compound & space group & system & theory & remark & Hf-177 isotropic HFCC [MHz] & b(¹⁷⁷Hf) in A∥ = a + 2b [MHz] \\
\hline
monoclinic HfO$_2$ & P2$_1$/c & Co interstitial defect ($\mathrm{Co_{i}}$), charge +2, spin 1/2, about Ci symmetry, nucleus: Hf with 7 O at 2.05 to 2.23 Å and 1 Co at 2.53 Å, 2.53 Å from the atom with the most spin, mean of 2 alike & HSE06 hybrid DFT & hardly checked against measurements for such a metal; the isotropic part lacks core polarization & -0.56 & 0.28 \\